Simulation summary

Compound & Space group & Functional & Result \\
\hline
Ga2 Ru1 Th1 & P2₁/m & DFT (r2SCAN) & unsigned quadrupole coupling constant (QCC) of Ru 196 MHz; frequency of the uppermost Ru NQR line 58.7 MHz; electric field gradient (EFG) Vzz at gallium nuclei -5.21 ×10²¹ V/m²; Ga quadrupolar asymmetry parameter ηQ 0.86; unsigned quadrupole coupling constant (QCC) of Ga 21.6 MHz; frequency of the uppermost Ga NQR line 12.0 MHz \\
Al2 Sc1 Zn1 & Cmcm & DFT (r2SCAN) & unsigned quadrupole coupling constant (QCC) of Zn 4.89 MHz; frequency of the uppermost Zn NQR line 1.30 MHz; electric field gradient (EFG) Vzz at aluminum nuclei -1.25 ×10²¹ V/m²; Al quadrupolar asymmetry parameter ηQ 0.81; unsigned quadrupole coupling constant (QCC) of Al 4.43 MHz; frequency of the uppermost Al NQR line 1.21 MHz \\
Nb4VGe3 & I4/mcm & DFT (r2SCAN) & unsigned quadrupole coupling constant (QCC) of V 5.06 MHz; frequency of the uppermost V NQR line 1.08 MHz \\
Cl2 F4 Rb2 Zr1 & C2/m & DFT (r2SCAN) & unsigned quadrupole coupling constant (QCC) of Zr 74.8 MHz; frequency of the uppermost Zr NQR line 21.9 MHz; electric field gradient (EFG) Vzz at chlorine nuclei 6.27 ×10²¹ V/m²; Cl quadrupolar asymmetry parameter ηQ 0.06; unsigned quadrupole coupling constant (QCC) of Cl 12.4 MHz; frequency of the uppermost Cl NQR line 6.20 MHz \\